Calculated properties

Compound & System & Method & Zero-point vibrational energy (ZPVE) correction to the barrier from the adsorbed state [eV] & Vibrational zero-point contribution to the saddle-point energy relative to the reactants at infinite separation [eV] & Zero-point correction to the adsorption energy of the unreacted molecule [eV] & Zero-point contribution to the reaction energy, with reactants and products each at infinite separation [eV] \\
\hline
SiO2(101) (α-cristobalite, 4.9 single silanols/nm²) & reaction O-WF5* + glycol → O-WF4(OCH2CH2OH)* + HF (co-reactant's ligand exchange; following O-H* + WF6 → O-WF5* + HF; the grafted W is bonded to one O of the surface), cell area 1.63 nm² & r²SCAN+rVV10 & -0.07 & 0.00 & 0.08 & -0.04 \\
(0001) face of β-Si3N4 bearing 6.0 NH2 and 6.0 NH per 100 Å² & reaction N-H* + In(NMe2)3 → N-In(NMe2)2* + HNMe2 (first ligand exchange), cell area 1.50 nm² & r²SCAN+rVV10 & -0.10 & -0.05 & 0.05 & 0.02 \\